DFT results

Within r2SCAN+D4, InSH in Pm (-2% strain applied along the [001] axis) is found to have an electron effective mass of 0.33 m0.